Computed values

| compound | space group | system | method | remark | result |
|---|---|---|---|---|---|
| monoclinic tetrathiafulvalene (C6H4S4) | - | - | HSE06+D3(BJ) | - | theoretical band-gap energy 2.18 eV |
| LaOBr | No. 129 | same cell size and shape as YOBr | HSE06+D3 | - | mean nearest-neighbor separation 2.602 Å; avg. NN distance at the La site (4 neighbors) 2.314 Å |
| AuNiSn | P-62m | -0.8% biaxial strain in the (11-20) plane | HSE06 hybrid DFT | - | DOS within ~0.2 eV of EF 0.406 states/eV per atom |
| Sr4Co5Pd3Sn2Ge6 | No. 42 | - | HSE06 hybrid DFT | doubtful | magnetization M 0.45 μB per atom |
| YPt2P2 | P4/nmm | - | DFT (PBEsol) | - | mean atomic volume 16.7 A^3/atom |
| Co3GeSi | No. 63 | (001)-plane biaxial strain: -0.8% | WC | - | DOS within ~0.2 eV of EF 0.590 states/eV per atom; spin polarization around the Fermi energy -8.97 %; highest spin moment of any atom 0.550 μ_B |
| Cs3TaSe4 | No. 121 | - | MACE-MPA-0 (machine-learned potential) | - | E_f -1.08 eV atom⁻¹ |
| MgZrRuRh | P-43m | - | r2SCAN+rVV10 | - | DOS within ~0.4 eV of EF 0.455 states/eV per atom |